{"formula": "beta-HgS", "xc": "r2SCAN+rVV10", "dω/dP of the highest-frequency phonon [cm-1/GPa]": 7.2, "mode Grüneisen parameter γ(ω_max)": 2.70, "minimum of −∂ln ω_i/∂ln V over modes with ω_i ≥ 50 cm-1": 2.7, "K [GPa]": 62, "measured": "HgS (phase not stated): bulk modulus 68.6 GPa"}
{"formula": "alpha-AlF3", "sg": "R-3c", "case": "electrons in the conduction band", "xc": "PBEsol on HSE06 bands", "μ_drift (∥ a, 300 K) [cm²/(V s)]": 65, "drift mobility μ_c along c at T = 300 K [cm²/(V s)]": 65}
{"formula": "rhombohedral NdOF", "sg": "R-3m", "xc": "r²SCAN", "specific heat capacity at constant volume c_V (T = 298 K) [kJ/(kg K)]": 0.354}
{"formula": "Cu2ZnSiTe2S2", "sg": "C2", "xc": "r²SCAN", "hole effective mass in the Fröhlich model [m_0]": 0.91, "Fröhlich-model mass m* of conduction electrons [m_0]": 0.17}